DFT results

Calculations on a free-standing 4.04 nm thick (111) film of NiSi2 in Fm-3m (39 atomic layers, both faces Si-terminated and cut 0.78 Å above the next Ni layer) with RPBE on rescaled r²SCAN geometries (remark: this method missed its lab check on elements' work functions) yield a work function of 4.49 eV. Calculations on a pseudomorphic Ta overlayer on Mg(0001) (2 ML) with r²SCAN+rVV10 yield a work function Φ of 4.53 eV, a closest film–substrate contact to Mg, first film layer of 3.05 Å, a top-layer spin magnetic moment per atom (Hirshfeld, absolute value) of 0.75 Bohr magnetons and a d-band centre of the outermost atomic layer, referenced to the Fermi energy of 1.20 eV. Calculations on a pseudomorphic Hf overlayer on single-layer WS2 (3 ML) with r²SCAN+rVV10 yield a work function Φ of 4.44 eV, a closest film–substrate contact to S, first film layer of 2.55 Å, a top-layer spin magnetic moment per atom (Hirshfeld, absolute value) of 0.70 Bohr magnetons and a d-band centre of the outermost atomic layer, referenced to the Fermi energy of 1.77 eV. Calculations on a free-standing (111) slab, 0.46 nm thick, of Al1 Ti1 in P4/mmm (2 atomic monolayers, 4-atom cell indexing) with RPBE on rescaled r²SCAN geometries (remark: this method missed its lab check on elements' work functions) yield a work function of 4.16 eV. With r²SCAN+rVV10, we obtain for TiN(111), with a full layer of O in the places of the next N, after adsorbing 9.7 Cl per nm² (0.93 nm² cell) (remark: a rebuilt layer, which a real surface needn't reach) a work function Φ of 5.89 eV and a Δφ vs. the unmodified surface of 0.26 eV. With RPBE on rescaled r²SCAN geometries, we obtain for a free-standing 4.01 nm thick (110) film of Mo in Im-3m (18 atomic layers) (remark: this method missed its lab check on elements' work functions) a work function of 4.40 eV. With r²SCAN+rVV10, we obtain for a full inhibitor layer of (dimethylamino)trimethylsilane (bound by SiMe3(NMe2) → SiC5H14N* + ½ H2) on W (110), bare (surface cell area 1.48 nm², 2.0 molecules nm⁻²) a work function Φ of 2.84 eV. With rev-vdW-DF2, we obtain for a layer of atomic carbon adsorbed on silicon-terminated C49-TiSi2(021) (cell axes ordered a < c < b) (in-plane cell area 1.36 nm²) (remark: lies above a mixture of thinner and denser layers in rev-vdW-DF2) a surface work function at 4.4 adsorbates/nm² of 4.75 eV and a mean net charge per adsorbate from Bader analysis, coverage 4.4 per nm² of -2.20 e. Calculations on an adlayer of OH on Si-terminated ZrSi2(021) (axes c < a < b) (0.92 nm² cell) with rev-vdW-DF2 (remark: the surface itself rearranges; at best metastable in rev-vdW-DF2; may be far too high, as forms that rebuild the surface were set aside) yield a surface work function at 17.5 adsorbates/nm² of 3.49 eV and a mean net charge per adsorbate from Bader analysis, coverage 17.5 per nm² of -0.81 e. Calculations on a free-standing 1.55 nm diameter [111] nanowire of RhAl in Pm-3m (74 atoms per repeat, as Al37Rh37) with RPBE on rescaled r²SCAN geometries (remark: this method missed its lab check on elements' work functions) yield a work function of 4.49 eV. With rev-vdW-DF2, we obtain for an adlayer of atomic Ru on Ru(10-11) (0.93 nm² cell) (remark: lies above a mixture of thinner and denser layers in rev-vdW-DF2) a surface work function at 4.3 adsorbates/nm² of 4.52 eV, a mean net charge per adsorbate from Bader analysis, coverage 4.3 per nm² of -0.07 e, a surface work function at 7.6 adsorbates/nm² of 4.43 eV, a mean net charge per adsorbate from Bader analysis, coverage 7.6 per nm² of -0.08 e, a surface work function at 9.7 adsorbates/nm² of 4.91 eV and a mean net charge per adsorbate from Bader analysis, coverage 9.7 per nm² of -0.05 e. With RPBE on rescaled r²SCAN geometries, we obtain for a free-standing (0001) slab, 0.55 nm thick, of Pd2 Si1 in P-62m (3 atomic layers thick, both Pd/Si surface layers 1.75 Å above the subsurface Pd/Si layer as cut) (remark: this method missed its lab check on elements' work functions) a work function of 4.39 eV.